La₈NiCu₂ in C2/m
functional: DFT-r2SCAN
mean net atomic charge of La from Bader analysis: 0.64 e
mean net atomic charge of Ni from Bader analysis: -1.78 e
mean net atomic charge of Cu from Bader analysis: -1.67 e

RbLi₂(OH)₃ in P2₁/m
functional: DFT-r2SCAN
mean net atomic charge of Rb from Bader analysis: 0.84 e
mean net atomic charge of Li from Bader analysis: 0.89 e
mean net atomic charge of O from Bader analysis: -1.41 e
mean net atomic charge of H from Bader analysis: 0.54 e

Sc6BiAs2Te3 in C2/m
functional: DFT-r2SCAN
mean net atomic charge of Sc from Bader analysis: 1.59 e
mean net atomic charge of Bi from Bader analysis: -1.54 e
mean net atomic charge of As from Bader analysis: -1.95 e
mean net atomic charge of Te from Bader analysis: -1.36 e

V6InSb in Pm-3
functional: DFT-r2SCAN
mean net atomic charge of V from Bader analysis: 0.42 e
mean net atomic charge of In from Bader analysis: -1.10 e
mean net atomic charge of Sb from Bader analysis: -1.41 e

PtAlO₂ in R3̄m
functional: DFT-r2SCAN
mean net atomic charge of Pt from Bader analysis: 0.44 e
mean net atomic charge of Al from Bader analysis: 2.59 e
mean net atomic charge of O from Bader analysis: -1.51 e

Hf₂C in R3̄m
functional: DFT-r2SCAN
mean net atomic charge of Hf from Bader analysis: 1.18 e
mean net atomic charge of C from Bader analysis: -2.36 e

SrEuGeSe4 in Ama2
functional: r2SCAN+rVV10
mean net atomic charge of Sr from Bader analysis: 1.51 e
mean net atomic charge of Eu from Bader analysis: 1.49 e
mean net atomic charge of Ge from Bader analysis: 1.00 e
mean net atomic charge of Se from Bader analysis: -1.00 e

Zr5Rh in P4/mmm
functional: DFT-r2SCAN
mean net atomic charge of Zr from Bader analysis: 0.38 e
mean net atomic charge of Rh from Bader analysis: -1.72 e

Ag₂PtBr₆ in R3̄
functional: r2SCAN+rVV10
mean net atomic charge of Ag from Bader analysis: 0.53 e
mean net atomic charge of Pt from Bader analysis: 0.65 e
mean net atomic charge of Br from Bader analysis: -0.28 e

Ba2Cr7O14 in R-3m
functional: r2SCAN+U
mean net atomic charge of Ba from Bader analysis: 1.62 e
mean net atomic charge of Cr from Bader analysis: 1.93 e
mean net atomic charge of O from Bader analysis: -1.20 e

ScRhSn in P6̄2m
functional: DFT-r2SCAN
mean net atomic charge of Sc from Bader analysis: 1.58 e
mean net atomic charge of Rh from Bader analysis: -1.40 e
mean net atomic charge of Sn from Bader analysis: -0.18 e

ordered Hf₀.₅Ti₀.₅O₂ in P2₁2₁2
functional: DFT-r2SCAN
mean net atomic charge of Hf from Bader analysis: 2.73 e
mean net atomic charge of Ti from Bader analysis: 2.38 e
mean net atomic charge of O from Bader analysis: -1.28 e

Ca2Pd6ZnB in R-3m
functional: DFT-r2SCAN
mean net atomic charge of Ca from Bader analysis: 1.43 e
mean net atomic charge of Pd from Bader analysis: -0.55 e
mean net atomic charge of Zn from Bader analysis: 0.15 e
mean net atomic charge of B from Bader analysis: 0.27 e

SrAu₃Ga₃ in Pmmn
functional: DFT-r2SCAN
mean net atomic charge of Sr from Bader analysis: 1.45 e
mean net atomic charge of Au from Bader analysis: -0.91 e
mean net atomic charge of Ga from Bader analysis: 0.43 e

Sc₅InSi₂ in I4/mcm
functional: DFT-r2SCAN
mean net atomic charge of Sc from Bader analysis: 1.36 e
mean net atomic charge of In from Bader analysis: -2.55 e
mean net atomic charge of Si from Bader analysis: -2.12 e

Ga7Al5 in C2/m
functional: DFT-r2SCAN
mean net atomic charge of Ga from Bader analysis: -0.34 e
mean net atomic charge of Al from Bader analysis: 0.48 e

Sc₃Ni₂Ga₃ in P6̄2m
functional: DFT-r2SCAN
mean net atomic charge of Sc from Bader analysis: 1.51 e
mean net atomic charge of Ni from Bader analysis: -1.23 e
mean net atomic charge of Ga from Bader analysis: -0.68 e

C₄₄H₂₂F₄N₄ in P1̄
functional: r2SCAN+rVV10
mean net atomic charge of C from Bader analysis: 0.14 e
mean net atomic charge of H from Bader analysis: 0.06 e
mean net atomic charge of N from Bader analysis: -1.22 e
mean net atomic charge of F from Bader analysis: -0.67 e

CaY3Mg4 in P4/mmm
functional: DFT-r2SCAN
mean net atomic charge of Ca from Bader analysis: 1.22 e
mean net atomic charge of Y from Bader analysis: 0.94 e
mean net atomic charge of Mg from Bader analysis: -1.01 e

Rb2RaU2O7 in I4/mmm
functional: r2SCAN+U
mean net atomic charge of Rb from Bader analysis: 0.85 e
mean net atomic charge of Ra from Bader analysis: 1.62 e
mean net atomic charge of U from Bader analysis: 2.78 e
mean net atomic charge of O from Bader analysis: -1.27 e

In₂GaAlS₆ in C2/c
functional: DFT-r2SCAN
mean net atomic charge of In from Bader analysis: 1.43 e
mean net atomic charge of Ga from Bader analysis: 1.33 e
mean net atomic charge of Al from Bader analysis: 2.35 e
mean net atomic charge of S from Bader analysis: -1.09 e

BaSm2O4 in Pnma
functional: DFT-r2SCAN
mean net atomic charge of Ba from Bader analysis: 1.51 e
mean net atomic charge of Sm from Bader analysis: 2.13 e
mean net atomic charge of O from Bader analysis: -1.45 e

Fe₂RhPt in P4/mmm
functional: DFT-r2SCAN
mean net atomic charge of Fe from Bader analysis: 0.74 e
mean net atomic charge of Rh from Bader analysis: -0.66 e
mean net atomic charge of Pt from Bader analysis: -0.81 e

Nd4Ni7In8 in Cmmm
functional: DFT-r2SCAN
mean net atomic charge of Nd from Bader analysis: 1.46 e
mean net atomic charge of Ni from Bader analysis: -0.63 e
mean net atomic charge of In from Bader analysis: -0.18 e